Within PET-OMAD-S (machine-learned potential), a (1 1 0)-oriented Y3Ag2Al surface (P4/mmm, No. 123) (film 5.0 angstroms in thickness) is found to have a surface energy γ of 1.0 J m⁻².
ordered GaP0.375As0.625 (R3m, No. 160) was studied in r2SCAN0, where its calculated largest gap near E_F equals 2.711 eV and its calculated electronic gap between occupied and empty levels equals 2.711 eV.